DFT results

compound  symmetry  system  functional  remark  IP [eV]  observed
Cu2ZnGeTeS3  Cm  (20-1) surface, ending in Zn over 2 S, from the bulk band edges  DFT (r2SCAN)  -  5.48  -
Ag2InSbS4 (1 0 0)  Pmn2_1  top layer Ag, then S, from the bulk band edges  hybrid DFT (HSE06)  -  7.19  -
K2TiF5 (0 0 1)  Pnma  top layer K, then 2 F, K and 2 F, from the bulk band edges  r2SCAN+U  -  2.95  -
ordered ZnSnSb0.5P1.5 (0 0 1)  C2  top layer a half-occupied layer of Sb, then Zn, from the bulk band edges  r2SCAN+rVV10  -  4.59  -
cubic AlAs (1 1 0)  -  top layer AlAs, then AlAs, from the bulk band edges  DFT (r2SCAN)  -  5.59  AlAs (F-43m): ionisation energy = 6 eV
Ag2SnTeS2 (1 1 0)  Cmc2_1  top layer AgSnTeS, then Ag, from the bulk band edges  r2SCAN+rVV10  -  5.39  -
ZnInGaTeSe3  P1  (001) surface, ending in half a plane of Ga over Te, from the bulk band edges  hybrid DFT (HSE06)  -  5.82  -
BiRhS  P213  (100) surface, ending in BiS over Rh, from the bulk band edges  hybrid DFT (HSE06)  -  5.07  -
GaNbO4 (1 0 0)  C2/m  top layer O, then Nb, from the bulk band edges  hybrid DFT (HSE06)  -  10.98  -
Bi2AlSe2BrCl4 (1 0 1)  P-1  top layer a half-occupied layer of Br, then Cl, from the bulk band edges  r2SCAN+rVV10  -  6.77  -
strontium sulfoapatite (Sr10(PO4)6S)  -  (0001) surface, top layer Sr, then 3 O, from the bulk band edges  DFT (r2SCAN)  -  4.05  -
SrCaCu2As2  P-3m1  (0001) surface, ending in half a plane of Ca over CuAs, from the bulk band edges  hybrid DFT (HSE06)  The ionisation energy lies outside the usual range, so it may be wrong  1.32  -
Cd2OS (1 1 0)  I-42d  top layer Cd, then OS, from the bulk band edges  hybrid DFT (HSE06)  -  6.44  -
Tm2(C2O4)3·6H2O (1 1 2)  P-1  top layer 2 O, then H, from the bulk band edges  r2SCAN+rVV10  4f levels left out  7.06  -
hexagonal SmH3 (10-11)  P-3c1  top layer 2 H, then H and Sm, from the bulk band edges  DFT (r2SCAN)  4f levels left out  4.16  -
AgRh(SO4)2 (0 0 1)  C2/m  top layer a half-occupied layer of Ag, then O, from the bulk band edges  DFT (r2SCAN)  -  5.56  -
CdAs2  I4122  (100) surface, ending in half a plane of Cd over As, from the bulk band edges  hybrid DFT (HSE06)  -  4.65  -
CdZnTeSe  Cc  (010) surface, ending in CdTe over ZnSe, from the bulk band edges  hybrid DFT (HSE06)  -  5.87  -
Mg2VN3 (2 0 -1)  C2/c  top layer Mg2VN3, then Mg2VN3, from the bulk band edges  DFT (r2SCAN)  -  4.49  -
KTiCl3 (0 1 -1)  P1  top layer K2Cl3, then K, from the bulk band edges  r2SCAN+U+rVV10  -  3.68  -
KZnAs  P63/mmc  (11-20) surface, ending in half a plane of KZnAs over KZnAs, from the bulk band edges  hybrid DFT (HSE06)  -  3.94  -
double perovskite Ca2CoTeO6 (0 0 1)  -  top layer a half-occupied layer of Ca2O2, then 2 O, from the bulk band edges  hybrid DFT (HSE06)  -  4.78  -
Ag2AlBS4 (1 0 1)  I-4  top layer Ag, then S, from the bulk band edges  DFT (r2SCAN)  -  5.69  -
Y2IrO6 (1 0 -2)  P2_1/c  top layer O, then O and Y, from the bulk band edges  hybrid DFT (HSE06)  -  7.33  -